Computed values

Task: estimate the LAK on r2SCAN geometries result for an In atom (neighbours O at 2.08, 2.15, 2.18 and 2.38 Å; nearest metal Ga at 2.99 Å; 1.13 Å from the defect) with the most spin in its sphere at an O vacancy (charge +1; the missing O was bonded to 2 In and 1 Ga; nearest metals In at 1.1 Å, In at 2.4 Å, Ga at 2.9 Å, Ga at 3.3 Å and Zn at 3.7 Å) in amorphous phase of InGaZnO<sub>4</sub> (270 K/ps quench) (remark: not checked against measurements; a learned potential made the glass; the structure isn't a minimum in HSE06; the isotropic part lacks core polarization; this form is never the stable one in HSE06).
Answer: isotropic ¹¹⁵In hyperfine coupling 3016 MHz, principal ¹¹⁵In hyperfine value (smallest in size) 2950 MHz, principal ¹¹⁵In hyperfine value (middle in size) 2956 MHz and principal ¹¹⁵In hyperfine value (largest in size) 3143 MHz